First-principles data

r²SCAN+D3(BJ) predicts that a 2D sheet of Hf2TaSe6 (space group R-3) (1 layer) has a WF of 4.97 eV.
HSE12 gives a thin (110)-oriented layer of MoP (molybdenum phosphide) (about 8 Å thick, with N for the outermost P) a density of electronic states g(E) within roughly 0.2 eV on either side of the Fermi level of 0.362 states/eV per atom.
SevenNet-0 (machine-learned potential) gives Ni4Cu3Al (space group I4/mmm) a lowest optical phonon frequency at Γ (imaginary shown as negative) of 133.7 cm⁻¹.
SevenNet-l3i5 (machine-learned potential) predicts that a neutral O interstitial in LaIrSbO6 (space group P312) (27-atom cell, from the pure elements) has a defect formation enthalpy ΔH_f of 1.19 eV.
HSE06 gives a (110)-oriented surface of CuBO2 (space group I-42d) (6.1 Å film) a calculated smallest valence-to-conduction band gap at the same k-point of 3.624 eV.
PBEsol predicts that a V_Pt⁰ center (site 2 of 3) in Pt5Cu3 (space group R-3m) (32-atom cell) has a density of electronic states g(E) within roughly 0.4 eV on either side of the Fermi level of 0.726 states/eV per atom.
r²SCAN gives BaBe2ZnB2O6F2 (space group P-3) a formation enthalpy of -2.95 eV per atom.
SCAN+rVV10 predicts that Nb2Mo4IrRh (space group Pm) has a density of electronic states g(E) within roughly 0.4 eV on either side of the Fermi level of 0.974 states/eV per atom.
HSE06 predicts that CaY2Pd (space group P4/mmm) (remark: doubtful) has an average Fermi velocity of 4.579 10⁵ m/s.
r²SCAN gives a (0001)-oriented surface of Co4Ni3 (space group P63/m) (5.9 Å film) an E_surf of 2.23 J/m².
PET-OMat-S (machine-learned potential) gives a Pb_Sn center in Cd3SnSe4 (space group I-42m) (1 in 4) a ΔE_sub of -0.35 eV.
EAM (force field) gives TiCoNiCu (space group P4mm) a mean atomic volume of 12.9 Å³/atom.
r²SCAN gives Sc3Ni2Ga (space group P4/mmm) a density of electronic states g(E) within roughly 0.2 eV on either side of the Fermi level of 0.609 states/eV per atom.
HSE06 gives a (101)-oriented surface of AgBiOSe (space group P4/nmm) (7.3 Å film) a calculated smallest valence-to-conduction band gap at the same k-point of 1.052 eV.
OFR2 gives a neutral Nb vacancy in HfNbO4 (space group P-421m) (24-atom cell, from the pure elements) (remark: doubtful: it includes the strain energy of another functional's geometry) a defect formation enthalpy ΔH_f of 4.22 eV.
r²SCAN predicts that a V_O⁰ center (site 6 of 12) in PbBi3Fe3TiO12 (space group P1) (40-atom cell) (remark: not the ground state) has a calculated width of the largest electronic gap close to E_F of 0.725 eV and a calculated energy of the lowest unoccupied state relative to the highest occupied state of 0.000 eV.
r²SCAN+rVV10 gives Zr substituting for Cd in Cu2CdSiS4 (space group Pmn21) (1 in 4) a ΔE_sub of 0.24 eV.
PET-OMAD-S+D3(BJ) (machine-learned potential) predicts that rhombohedral bismuth triiodide has a Voigt–Reuss–Hill shear modulus of 8.39 GPa, a polycrystalline Young's modulus (Hill) of 21.55 GPa, an elastic tensor component C11 of 28.20 GPa, an elastic tensor component C12 of 10.00 GPa, an elastic tensor component C13 of 11.31 GPa and an elastic tensor component C33 of 28.02 GPa.
PET-OMat-S (machine-learned potential) gives SrRuFeGe2 (space group I-4m2) a bulk modulus B_0 of 66 GPa.
PBEsol gives Cr4Ru8BeSn3 (space group Pm-3m) (remark: not the ground state) an energy of mixing ΔE_mix (reference states: CrRu2Sn and CrRu2Be, both in space group Fm-3m) of 44.88 meV/atom, a Voigt–Reuss–Hill shear modulus of 102.4 GPa, a polycrystalline Young's modulus (Hill) of 269.0 GPa, a highest zone-center phonon frequency of the computed cell of 375.1 cm⁻¹, a Poisson's ratio from the Hill-averaged bulk and shear moduli of 0.313 and a longitudinal acoustic velocity (polycrystalline average) of 6.025 km s⁻¹.
PBEsol gives Ti2Mo2CN3 (space group P3m1) a density of electronic states g(E) within roughly 0.4 eV on either side of the Fermi level of 0.436 states/eV per atom, a spin polarization around the Fermi energy of 0.10 % and a maximum local spin moment of 0.021 μB.
LDA predicts that BiAs3Se6 (space group P21/m) has an average electron effective mass of 0.14 mₑ.
HSE06 gives W2Mo (space group I4/mmm) a calculated energy band gap of 0.00 eV.
HISS predicts that AuCuF6 (space group P21/c) (remark: doubtful) has a hole eff. mass (directional harmonic avg.) of 0.238 mₑ.